First-principles data

1. amorphous In-Zn-O with In:Zn = 1:3, O atom (neighbours Zn at 1.93 Å (which has 3 O), Zn at 2.02 Å (4 O), Zn at 2.05 Å (4 O), In at 2.09 Å (5 O); 2.41 Å from the defect) at interstitial H (charge 0; as H on metal; nearest metals Zn at 1.7 Å, Zn at 1.8 Å, Zn at 2.5 Å, Zn at 2.8 Å and Zn at 2.8 Å): LAK on r²SCAN geometries (remark: a learned potential made the glass; the structure isn't a minimum in HSE06; this form is never the stable one in HSE06) isotropic ¹⁷O hyperfine coupling -19.4 MHz, principal ¹⁷O hyperfine value (smallest in size) -7.0 MHz, principal ¹⁷O hyperfine value (middle in size) -7.2 MHz, principal ¹⁷O hyperfine value (largest in size) -43.9 MHz
2. amorphous InGaZnO4 with a surface OH density of 6.9 nm⁻², C atom (in C2H6Si; bonded to 3 H and Si; C-Si 1.86 Å) of the adsorbed product of the step O-H* + O-SiMe2(NMe2)* → (O)2SiMe2* + HNMe2 (earlier: SiMe2(NMe2)2 binds at O-H and loses NMe2 as HNMe2), surface concentration Γ = 0.86 nm⁻²: r²SCAN ΔSCF on r²SCAN+rVV10 geometries (remark: its lab check passed, but had no case like this; one small patch, and a learned potential made the glass; the surface is metastable, as it has a lower form; the product may have lower forms) core-level C 1s binding energy (from the vacuum level of the adsorbate-free surface, calibrated to one measured line) 288.78 eV